A neutral N vacancy (V_N) (site 1 of 2) in NSc2 [#166] (supercell of 24 atoms) was studied in HSE06, where its N(E) within ~0.4 eV of EF equals 0.655 states/eV per atom.